First-principles data

M-phase (P21/c) ZrO2 (001) film with 6 layers of metal ions and vacuum on both sides, bare 2×1 supercell of 54 Å² with 1 Zn substituting for Zr and 1 O vacancy, dopants in cation layer 2 from the surface / LDA on r2SCAN+rVV10 geometries (remark: not checked against measurements) / E_sol relative to wurtzite ZnO (taken up) and monoclinic ZrO2 (given off) 1.040 eV per Zn / change in vacuum-level discontinuity on dopant incorporation (surface near the dopants minus remote surface) -0.10 eV